First-principles data

Within scalar-relativistic r2SCAN, the manganese–hafnium neutral-atom pair in isolation (lowest-energy electronic state found) is found to have a highest occupied orbital energy (1.3 Å apart) of -3.28 eV, a highest occupied orbital energy (1.4 Å apart) of -3.51 eV, a highest occupied orbital energy (1.5 Å apart) of -3.54 eV, a highest occupied orbital energy (1.6 Å apart) of -3.86 eV, a highest occupied orbital energy (1.8 Å apart) of -3.37 eV and a highest occupied orbital energy (2 Å apart) of -3.71 eV. Within scalar-relativistic r2SCAN, the nickel–indium neutral-atom pair in isolation (lowest-energy electronic state found) is found to have a highest occupied orbital energy (1.3 Å apart) of -3.65 eV, a highest occupied orbital energy (1.4 Å apart) of -3.80 eV, a highest occupied orbital energy (1.5 Å apart) of -3.97 eV, a highest occupied orbital energy (1.6 Å apart) of -4.11 eV, a highest occupied orbital energy (1.8 Å apart) of -3.98 eV and a highest occupied orbital energy (2 Å apart) of -3.71 eV. Within scalar-relativistic r2SCAN, an isolated pair of neutral Ne and Na atoms (lowest electronic state found) is found to have a highest occupied orbital energy (2.4 Å apart) of -2.92 eV, a highest occupied orbital energy (2.6 Å apart) of -2.96 eV and a highest occupied orbital energy (2.8 Å apart) of -2.99 eV. the cobalt–cesium neutral-atom pair in isolation (lowest-energy electronic state found) was studied in scalar-relativistic r2SCAN, where its highest occupied orbital energy (2.2 Å apart) equals -3.23 eV and its highest occupied orbital energy (2.4 Å apart) equals -3.19 eV.